Formula & Case & Functional & Remark & Shortest cell edge in the pseudocubic setting [Å] & Second-longest pseudocubic lattice parameter [Å] & Pseudocubic long-axis length [Å] \\
\hline
HfO2 in the polar orthorhombic Pca2_1 phase & epitaxially strained to the (001) plane of the polar phase at +1% biaxial strain, in its own lowest-energy orientation & DFT (PBEsol) & not checked against measurements & 4.990 & 5.068 & 5.281 \\
Ba-substituted Pbca ZrO2 (antipolar orthorhombic), Ba/(all cations) = 9.38%, compensating O vacancy site fraction = 4.69% & stress-free, Zr29Ba3O61 SQS supercell, one configuration & r2SCAN+rVV10 & not checked against measurements & 5.069 & 5.197 & 5.296 \\
Gd-doped, O-deficient tetragonal Hf0.5Zr0.5O2 (P42/nmc) with Gd on 12.5% of cation sites and compensating vacancies on 3.12% of O sites & Hf14Zr14Gd4O62 SQS supercell, one configuration, matched to the polar phase's (111) plane at +2% biaxial strain, own lowest-energy orientation & DFT (r2SCAN) & not checked against measurements; the tetragonal cell is distorted, and is tetragonal only on average & 5.167 & 5.187 & 5.226 \\
tetragonal (P42/nmc) HfO2 with Be on 9.38% of the cation sites and compensating vacancies on 4.69% of the O sites & stress-free, one quasi-random Hf29Be3O61 cell & DFT-LDA & not checked against measurements; the tetragonal cell is distorted, and is tetragonal only on average & 5.000 & 5.012 & 5.110 \\
layer-ordered Zr-doped m-HfO2 (P21/c, 50% of cations, consecutive cation planes filled in turn normal to the polar phase's a direction) & supercell of Hf16Zr16O64, σ_ij = 0 for all components & DFT (r2SCAN) & - & 5.133 & 5.204 & 5.312 \\
monoclinic (P21/c) HfO2 with La on 12.5% of the cation sites and compensating vacancies on 3.12% of the O sites & stress-free, one quasi-random Hf28La4O62 cell & r2SCAN+rVV10 & not checked against measurements & 5.176 & 5.231 & 5.325 \\
Lu-substituted Pbca ZrO2 (antipolar orthorhombic), Lu/(all cations) = 18.8%, compensating O vacancy site fraction = 4.69% & stress-free, Zr26Lu6O61 SQS supercell, one configuration & r2SCAN+rVV10 & not checked against measurements; a more distorted form of the stress-free antipolar phase is lower & 5.107 & 5.122 & 5.240 \\
Be-doped, O-deficient tetragonal ZrO2 (P42/nmc) with Be on 3.12% of cation sites and compensating vacancies on 1.56% of O sites & Zr31BeO63 SQS supercell, one configuration, matched to the polar phase's (111) plane at 0% biaxial strain, own lowest-energy orientation & r2SCAN+rVV10 & not checked against measurements & 5.074 & 5.084 & 5.195 \\
monoclinic (P21/c) ZrO2 with La on 3.12% of the cation sites and Nb on 3.12% of the cation sites & stress-free, one quasi-random Zr30LaNbO64 cell & hybrid DFT (HSE06) & not checked against measurements & 5.166 & 5.207 & 5.341 \\
tetragonal (P42/nmc) Hf0.75Zr0.25O2 with Ga on 6.25% of the cation sites and compensating vacancies on 1.56% of the O sites & stress-free, one quasi-random Hf23Zr7Ga2O63 cell & hybrid DFT (HSE06) & not checked against measurements; the tetragonal cell is distorted, and is tetragonal only on average & 5.071 & 5.086 & 5.193 \\
P21/c ZrO2 & epitaxially strained to the (101) plane of the polar phase at -2% biaxial strain, in its own lowest-energy orientation & r2SCAN+rVV10 & not checked against measurements; the monoclinic phase is strongly distorted & 4.960 & 5.210 & 5.480 \\
t-ZrO2 (P42/nmc) with 3.12% N on the anion sites and 1.56% compensating O vacancies (per O site) & lattice-matched to the (111) plane of the polar phase at -2% biaxial strain, in its own lowest-energy orientation, Zr32O61N2 supercell & DFT (r2SCAN) & not checked against measurements; the tetragonal cell is distorted, and is tetragonal only on average & 5.093 & 5.093 & 5.202 \\
tetragonal (P42/nmc) Hf0.5Zr0.5O2 with Ce on 3.12% of the cation sites & stress-free, one quasi-random Zr16Hf15CeO64 cell & DFT (PBEsol) & - & 5.068 & 5.069 & 5.181 \\
monoclinic (P21/c) Hf0.5Zr0.5O2 with Sc on 12.5% of the cation sites and compensating vacancies on 3.12% of the O sites & stress-free, one quasi-random Hf14Zr14Sc4O62 cell & DFT (r2SCAN) & not checked against measurements & 5.150 & 5.183 & 5.305 \\
non-polar orthorhombic HfO2 (space group Pbcn) doped with 6.25 cat.% Te & stress-free, Hf30Te2O64 SQS supercell, one configuration & DFT-LDA & not checked against measurements & 4.905 & 5.164 & 5.645 \\
In+Ta co-substituted Hf0.5Zr0.5O2 with the tetragonal P42/nmc structure (cation-site fractions: 6.25% In, 6.25% Ta) & stress-free, Hf14Zr14In2Ta2O64 SQS supercell, one configuration & DFT-LDA & not checked against measurements & 5.020 & 5.024 & 5.132 \\
tetragonal ZrO2 (P42/nmc) with cation sites 6.25% occupied by Y and O sites 1.56% vacant for compensation and 1.56% vacant uncompensated & stress-free, Zr30Y2O62 SQS supercell, one configuration & DFT (r2SCAN) & not checked against measurements & 5.105 & 5.114 & 5.200 \\
ZrO2:Sr (3.12 cat%) in the monoclinic P21/c phase with compensating V_O on 1.56% of sites & Zr31SrO63 SQS supercell, one configuration, matched to the polar phase's (111) plane at +3% biaxial strain, own lowest-energy orientation & DFT (PBEsol) & not checked against measurements & 4.996 & 5.167 & 5.362 \\
antipolar orthorhombic (Pbca) HfO2 with Ce on 6.25% of the cation sites & stress-free, one quasi-random Hf30Ce2O64 cell & DFT-LDA & - & 4.980 & 5.029 & 5.194 \\
tetragonal (P42/nmc) ZrO2 with Si on 6.25% of the cation sites & clamped to the polar phase's (001) plane at +2% biaxial strain, in its own lowest orientation, one quasi-random Zr30Si2O64 cell & DFT-LDA & not checked against measurements; the tetragonal cell is distorted, and is tetragonal only on average & 4.965 & 5.104 & 5.342 \\
monoclinic (P21/c) Hf0.5Zr0.5O2 with La on 6.25% of the cation sites and P on 6.25% of the cation sites & stress-free, one quasi-random Hf14Zr14La2P2O64 cell & DFT-LDA & not checked against measurements & 5.132 & 5.146 & 5.318 \\
ZrO2:Mg,W (3.12 and 3.12 cat%, respectively) in the monoclinic P21/c phase & stress-free, Zr30MgWO64 SQS supercell, one configuration & DFT-LDA & not checked against measurements & 5.075 & 5.168 & 5.230 \\
Sr-doped, O-deficient tetragonal ZrO2 (P42/nmc) with Sr on 3.12% of cation sites and compensating vacancies on 1.56% of O sites & stress-free, Zr31SrO63 SQS supercell, one configuration & DFT (r2SCAN) & not checked against measurements & 5.111 & 5.112 & 5.225 \\
Ca-substituted Pbca HfO2 (antipolar orthorhombic), Ca/(all cations) = 3.12%, compensating O vacancy site fraction = 1.56% & Hf31CaO63 SQS supercell, one configuration, matched to the polar phase's (001) plane at +1% biaxial strain, own lowest-energy orientation & DFT (r2SCAN) & not checked against measurements & 4.984 & 5.084 & 5.303 \\